Formula & Symmetry & System & Theory & Work function [eV] \\
\hline
(110)-oriented Ag6Zn7 surface & I4/mmm & - & r²SCAN & 4.62 \\
D03 Ta3W & Fm-3m & (210) surface & r²SCAN & 4.11 \\
(110)-oriented SrCo2Ga3 surface & Cmcm & - & r²SCAN & 3.17 \\
(103)-oriented LaPt2Si2 surface & P4/nmm & - & r²SCAN & 3.90 \\